First-principles data

optB88-vdW//rev-vdW-DF2 run on SiH4* + I* → SiH3* + HI* at the Si-terminated (10-12) facet of TaSi2 with 6.5 I per nm² already preadsorbed, in-plane cell area 1.53 nm² (remark: not checked against measurements; the surface itself rearranges; an adsorbed state may be short-lived; the layer rearranges into a higher form than its reference, and a lower one may exist; the search may have missed a lower arrangement of the layer) finished: reaction energy at infinite separation of the adsorbed species = 0.79 eV